DFT results

At the DFT (r2SCAN) level, the recoil ejection of WF from the surface of initially bare W(110), then modified (added F: 4.7 per nm²) (kick along the outward normal to the group WF as a whole with ligands that it shared with its neighbours, which has 10 W-W, 1 W-F and 1 F-W bonds to the surface and whose W lies 1.52 Å below the highest atom, 0.85 nm² cell at 0 K) shows an average W–W bond distance to the substrate before the kick of 2.92 Å, a pre-recoil W–F bond distance between the kicked species and the surface of 2.48 Å, a pre-recoil F–W bond distance between the kicked species and the surface of 2.10 Å, an intragroup W-F bond length before the kick of 2.13 Å, a total Bader charge of the group before recoil of -0.36 e and a pre-kick Bader charge of the kicked W of 0.32 e.